compound  space group  system  method  result
PtCuGaAl  F-43m  -  r2SCAN  density of states within about 0.2 eV of the Fermi level 0.209 states/eV per atom; mean Fermi velocity 11.98 10⁵ m/s
Cd2LaRh  Cmcm, no. 63  +3% uniaxial strain along [010], other dimensions held  TM  density of states within about 0.2 eV of the Fermi level 0.573 states/eV per atom
Ru4IrCo  P3m1, no. 156  -0.8% uniaxial strain along [11-20]  r2SCAN  density of states within about 0.2 eV of the Fermi level 0.851 states/eV per atom; spin polarisation near the Fermi level 0.81 %; largest spin moment on one atom 1.829 μB
1T-niobium diselenide  -  +1.2% uniaxial strain along [1-100]  r2SCAN+rVV10+SOC  density of states within about 0.2 eV of the Fermi level 0.609 states/eV per atom; mean Fermi velocity 4.465 10⁵ m/s